A neutral H interstitial in C [C2/m] (36-atom cell) was studied in DFT (LDA), where its calculated energy gap between occupied and unoccupied states equals 0.000 eV. Within HSE06@PBE, a neutral vacant gallium site in orthorhombic InGaN2 [Pmc21] (32-atom cell) is found to have a calculated energy gap between occupied and unoccupied states of 0.475 eV, a net spin magnetic moment per cell of 3 Bohr magnetons and a largest local magnetic moment (spin contribution) of 0.233 Bohr magnetons. Au substituting for Mg (site 1 of 2) in Mg2SnS4 [Pnma] (1 in 8) was studied in HSE06@PBE, where its calculated energy gap between occupied and unoccupied states equals 0.809 eV, its net spin magnetic moment per cell equals 0.979 Bohr magnetons and its largest local magnetic moment (spin contribution) equals 0.286 Bohr magnetons. Within DFT (PBEsol), indium replacing gallium (site 3 of 4) in trigonal Ga4SbAs3 [P3m1] (1 in 16) is found to have a calculated energy gap between occupied and unoccupied states of 0.000 eV. Gallium replacing germanium (site 4 of 7) in monoclinic Ge7Si3 [Cm] (1 in 21) was studied in GFN1-xTB (tight binding), where its calculated energy gap between occupied and unoccupied states equals 0.000 eV. Within optB88-vdW, a neutral S vacancy (site 5 of 6) in WMo3S6Se2 [Cm] (24-atom cell) is found to have a calculated energy gap between occupied and unoccupied states of 0.111 eV. Within hybrid DFT (HSE06), MoPO5 [P4/n] is found to have a calculated energy gap between occupied and unoccupied states of 2.414 eV and a largest local magnetic moment (spin contribution) of 0.895 Bohr magnetons. Within DFT (PBEsol), neutral interstitial antimony in monoclinic InGaAlSb3 [Cm] (36-atom cell) is found to have a calculated energy gap between occupied and unoccupied states of 0.000 eV. Si substituting for In (next to 1 In and 3 Se) in In2SeS [P-6m2] (under +0.8% of biaxial strain in the (0001) plane, 25% Si) was studied in PBE+D3(BJ), where its calculated energy gap between occupied and unoccupied states equals 0.000 eV. A neutral vacant sulfur site in rhombohedral Ge2SSe [R3m] (28-atom cell) was studied in DFT (PBE), where its calculated energy gap between occupied and unoccupied states equals 0.000 eV. A neutral In vacancy (site 2 of 4) in In4GaP2As3 [Cm] (30-atom cell) was studied in DFT (PBEsol) (remark: doubtful: the moment doesn't fit the electron count, so bands are partly filled on this k-mesh), where its calculated energy gap between occupied and unoccupied states equals 0.000 eV. Within PBE0@PBE, a neutral N vacancy (next to 2 B) in AlB2N3 [Cm] (30-atom cell) is found to have a calculated energy gap between occupied and unoccupied states of 2.207 eV, a net spin magnetic moment per cell of 1 Bohr magnetons and a largest local magnetic moment (spin contribution) of 0.067 Bohr magnetons. Within DFT (PBE), lead replacing aluminum (4-fold site) in rhombohedral Al2NP [R3m] (1 in 14) is found to have a calculated energy gap between occupied and unoccupied states of 0.000 eV and a calculated maximum gap around the Fermi energy of 0.286 eV. Within hybrid DFT (HSE06), antimony replacing tellurium (site 2 of 3) in trigonal Cd4SeTe3 [P3m1] (16.7% Sb) is found to have a calculated energy gap between occupied and unoccupied states of 0.000 eV. Within DFT (LDA), SnSi4 [C2/m] (remark: doubtful) is found to have a calculated energy gap between occupied and unoccupied states of 0.112 eV. Within DFT (LDA), B substituting for Al in InGaAlAs3 [P3m1] (1 in 4) is found to have a calculated energy gap between occupied and unoccupied states of 0.000 eV. Within DFT (r2SCAN), cubic In4Sb3As [P-43m] is found to have a calculated energy gap between occupied and unoccupied states of 0.000 eV. A neutral O vacancy (next to 2 Ge and 1 Ti) in TiGeO4 [Cmmm] (24-atom cell) was studied in DFT (PBEsol), where its calculated energy gap between occupied and unoccupied states equals 0.198 eV and its calculated maximum gap around the Fermi energy equals 0.230 eV. Phosphorus replacing sulfur (site 2 of 2) in monoclinic Ge4S2SeTe [Pm] (25% P) was studied in DFT (r2SCAN), where its calculated energy gap between occupied and unoccupied states equals 0.000 eV. Within DFT (PBEsol), CuInSe2 [P-4m2] is found to have a calculated energy gap between occupied and unoccupied states of 0.000 eV. hexagonal WSi2 [P6222] was studied in DFT (r2SCAN), where its calculated energy gap between occupied and unoccupied states equals 0.127 eV. A neutral vacant platinum site in monoclinic SnPtS2Te2 [Cm] (24-atom cell) was studied in B3LYP (remark: doubtful: the moment doesn't fit the electron count, so bands are partly filled on this k-mesh), where its calculated energy gap between occupied and unoccupied states equals 0.000 eV, its net spin magnetic moment per cell equals 0.501 Bohr magnetons and its largest local magnetic moment (spin contribution) equals 0.145 Bohr magnetons. Neutral interstitial phosphorus in 2H-AlP (36-atom cell) was studied in DFT (PBE), where its calculated energy gap between occupied and unoccupied states equals 0.000 eV. Within DFT (PBEsol), mercury replacing indium in delafossite CuInO2 [R-3m] (1 in 7) is found to have a calculated energy gap between occupied and unoccupied states of 0.000 eV.